Computed values

r2SCAN meta-GGA run on Cr4WTa (space group #216) finished: magnetization M = 0.09 μB/atom
r2SCAN+rVV10 run on Np2BrCl8 (space group #12) finished: magnetization M = 0.45 μB/atom
r2SCAN meta-GGA run on MoCrRhIr (space group Pmmm) finished: magnetization M = 0.40 μB/atom
r2SCAN+U run on SrZnFeP2O8 (space group #2) finished: magnetization M = 0.00 μB/atom
r2SCAN+rVV10 run on PaSrK2Te4 (space group #10) finished: magnetization M = 0.12 μB/atom
r2SCAN meta-GGA run on InNi2S3 (space group #7) finished: magnetization M = 0.00 μB/atom
r2SCAN meta-GGA run on Ru2CeSi2 (space group #139) finished: magnetization M = 0.19 μB/atom
r2SCAN meta-GGA run on Cs4IrO4 (space group C2/m) finished: magnetization M = 0.00 μB/atom
r2SCAN+rVV10 run on UBi3K3Se8 (space group #166) finished: magnetization M = 0.00 μB/atom
r2SCAN meta-GGA run on Y3MgAg (space group Cmcm) finished: magnetization M = 0.27 μB/atom
r2SCAN+rVV10 run on PdTcO5 (space group P1) finished: magnetization M = 0.00 μB/atom
r2SCAN+U run on CaMo2O4 (space group Cmcm) finished: magnetization M = 0.00 μB/atom
r2SCAN+U run on Y5V2O12 (space group C2/m) finished: magnetization M = 0.00 μB/atom
r2SCAN meta-GGA run on Li3MnPtO6 (space group C2) finished: magnetization M = 0.18 μB/atom
r2SCAN+U run on Pu2YK3O9 (space group #5) finished: magnetization M = 0.00 μB/atom
r2SCAN+U run on CsHg2Np3Cl12 (space group C2/m) finished: magnetization M = 0.56 μB/atom
r2SCAN meta-GGA run on Ni3FeCa2P4 (space group #115) finished: magnetization M = 0.00 μB/atom
r2SCAN+U+rVV10 run on CoTlRbI4 (space group #11) finished: magnetization M = 0.00 μB/atom
r2SCAN meta-GGA run on MgSc2N (space group #63) finished: magnetization M = 0.12 μB/atom
r2SCAN+rVV10 run on Np2OF8 (space group #71) finished: magnetization M = 0.00 μB/atom
r2SCAN+rVV10 run on CrGeTe4 (space group #74) finished: magnetization M = 0.37 μB/atom
r2SCAN meta-GGA run on Ga2CuTi3 (space group #65) finished: magnetization M = 0.00 μB/atom
r2SCAN meta-GGA run on Rb2NpPuO6 (space group Fm-3m) finished: magnetization M = 0.00 μB/atom
r2SCAN meta-GGA run on PuKCs2O5 (space group #71) finished: magnetization M = 0.00 μB/atom